| Formula | System | Theory | Remark | Mean energy of the second-lowest Ce f level in the conduction band (above the valence band edge) [eV] | Bottom of the second-lowest Ce f level in the conduction band (above the valence band edge) [eV] | Top of the second-lowest Ce f level in the conduction band (above the valence band edge) [eV] | Filling of the second-lowest Ce f level in the conduction band [%] | Share on Ce of the second-lowest Ce f level in the conduction band [%] |
|---|---|---|---|---|---|---|---|---|
| Zn<sub>2</sub>SnO<sub>4</sub> (P<sub>4122</sub>) with 12.5% of the Sn sites occupied by Ce (1.5×10²¹ cm⁻³) | periodic neutral impurities, r2SCAN lattice of the undoped host, spin-orbit coupling neglected | r2SCAN meta-GGA | not checked against measurements | 2.74 | 2.53 | 3.17 | 0.0 | 92 |